[WC] Zn2InAl3O8 (R-3m): conduction-band effective mass = 0.29 m_0
[PBEsol] monoclinic PbSbS2Br (C2/m, No. 12), under uniaxial strain of +1% in the [100] direction: conduction-band effective mass = 0.31 m_0
[PBE] CdP (Pbca), on the lattice of CdAs (remark: doubtful: the gap is so narrow that the bands may be inverted): conduction-band effective mass = 0.23 m_0
[LDA] orthorhombic Al2InAs2Sb (Imm2, No. 44) (remark: doubtful): conduction-band effective mass = 0.07 m_0